Simulation summary

- Ir3Sn2Sr in P6/mmm: r2SCAN meta-GGA mean Bader atomic volume of strontium 18.4 Å³, mean Bader atomic volume of iridium 23.3 Å³, mean Bader atomic volume of tin 16.9 Å³
- BaGe2Ni2 in Cmcm: r2SCAN meta-GGA mean Bader atomic volume of barium 27.4 Å³, mean Bader atomic volume of nickel 15.2 Å³, mean Bader atomic volume of germanium 22.5 Å³